Calculated properties

Task: estimate the r2SCAN+rVV10 result for the reaction Mg(C5H5)2(g) → MgC5H5* + C5H5* (dissociative adsorption; MgC5H5 goes to the Al atom and C5H5 to the N atom) at two top atoms that face each other across a trough (bare Al and bare N) on clean (101̄0)-oriented AlN surface (1.23 nm² supercell) (remark: crowded by its periodic images; the saddle covers only part of the step).
Answer: TS distance between the Mg and Al atoms that become bonded 2.80 Å, TS distance between the C and N atoms that become bonded 2.10 Å, TS bond length r(Mg–C), shortest of 5 bonds broken in the reaction 2.22 Å, TS bond length r(Mg–C), longest of 5 bonds broken in the reaction 4.18 Å and lower bound on the magnitude of the imaginary frequency at the transition state 313 cm^-1